Compound; Space group; System; Theory; Remark; Result; expt.
LaNi; Cmcm; no spin; DFT (r2SCAN); -; cell volume per atom 22.7 Å3/atom; -
CdZn2Te3; Cc; (010) face; the study of adsorption in HSE06+D4 (starting from r²SCAN+rVV10's structures); -; "HSE06+D4 adsorption energy of oxygen 2.09 eV; HSE06+D4 adsorption energy of sulfur 0.48 eV; HSE06-D4 adsorption energy of O relative to that of S 1.614 eV"; -
Zn2BeO3; Imm2; -; DD-r²SCANH with spin-orbit coupling; -; DD-r2SCANH minimum direct gap minus fundamental gap 0.00 eV; -
Zr12(CN)C7PN3; P3m1; NSP calculation; DFT (r2SCAN); -; E_form -1.13 eV per atom; -
post-perovskite MgGeO3; Cmcm; -; r²SCAN+rVV10; -; E_form -2.29 eV per atom; MgGeO3 (phase not stated): formation enthalpy = -1208.3 kJ/mol (298 K)
Li2CuP; P63/mmc; (0001) surface; DFT (r2SCAN); -; E_vac − EF 1.62 eV; -
BaSrNi; P21/m; -; r²SCAN+rVV10; -; calculated band gap 0.00 eV; -
Y2Cu2Zn; Immm; (001) face; DFT (r2SCAN); on (001), O next to Y, H to Cu and Y; "activation barrier Ea for H2O(ads) dissociation calculated with the r2SCAN functional 0.35 eV; DFT-r2SCAN energy of side-by-side H2O dissociation products -3.02 eV; transition-state (TS) energy for H2O splitting at the r2SCAN level -0.648 eV"; -